formula  space group  system  method  remark  result
hexagonal gallium mononitride  -  Si–vacancy complex (SiGa–VGa), charge 0, spin 1, about C1 symmetry, nucleus: Ga with 4 N at 1.91 to 1.99 Å, 5.15 Å from the atom with the most spin  PBEsol on HSE06 geometries  the ground state is unsure  ⁶⁹Ga nuclear quadrupole coupling eQV_zz/h -15.7 MHz; site spin magnetisation (Voronoi-cell integration) -0.002 electrons
IGZO  R3m  Si replacing In (SiIn), ordered model, charge +1, no free-carrier scattering, averaged over directions  PBEsol (partly with r2SCAN force constants) + T-matrix and Boltzmann transport  the same calculation in r2SCAN missed its lab check on dopants that give free carriers; the defect's scattering is probably a little low; the real, disordered material conducts heat much less well  critical defect density nc for a 10% loss of lattice thermal conductivity (LTC) at 300 K 8.4e+19 per cm³